formula; symmetry; case; functional; valence band maximum below the vacuum level [eV]
half-Heusler titanium nickel tin (111); F-43m, no. 216; top layer Sn, then Ni, from the bulk band edges; HSE06; 4.3